Simulation summary

With rVV10, we obtain for Ag8CuSn3 in P3m1 a volume of 20.3 Å³ per atom.